DFT results

Formula	Symmetry	System	Method	Remark	net magnetic moment μ [μB/atom]
Sr₂LaFe₂RuO₉	P3̄m1	-	DFT-HSE06	-	0.9
V₃Co₄Zn	R3̄m	-	BEEF-vdW	-	0.6
La6MnZnN2	I4/mmm	-	vdW-DF2	-	0.3
ErPt5	P6/mmm	-	DFT-r2SCAN	-	0.5
EuAl₂GaSi	I4mm	-	LDA (VWN)	-	1.4
RbCrF6	R-3	-2.4% biaxial strain in the (0001) plane	mBJ	-	0.1
Zr2FeHg	P4/mmm	-	DFT-r2SCAN	-	0.1
Cr2FeAl	Pmmm	-1.2% biaxial strain in the (001) plane	SCAN+rVV10	doubtful	0.2
Cu₂MnSiSe₄	I4̄2m	-	PBEsol+SOC	-	0.6
BaSr2NiO4	C2/c	-	DFT-r2SCAN	-	0.2
BaVNiP₂	I4̄m2	+1.6% biaxial strain in the (110) plane, other dimensions held	vdW-DF-cx	-	0.2
FeCo₃Cu₂	P2/m	-	DFT-r2SCAN	-	1.4